Computed values

compound & symmetry & method & remark & net spin moment [μ_B/atom] \\
\hline
Cs2 I6 Mn1 V1 & No. 225 & r²SCAN+U & - & 0.8 \\
Fe1 La1 Na2 O6 & No. 11 & r²SCAN+U & the magnetic order is undecided & 0.5 \\
Rb3Fe2F7 & I4/mmm & r²SCAN+U & - & 0.0 \\
ordered Cs$_{0.5}$Na$_{0.5}$Mn$_{2}$P$_{2}$ & No. 107 & r2SCAN & - & 0.0 \\
Cr3 F12 Li4 & No. 48 & r²SCAN+U & the magnetic order is undecided & 0.5 \\
D023 Pd$_{3}$Tl & - & r2SCAN & - & 0.0 \\
H6 Na2 Pd1 & No. 136 & r2SCAN & - & 0.0 \\
KFeBr4 & I41/a & r²SCAN+rVV10 & - & 0.0 \\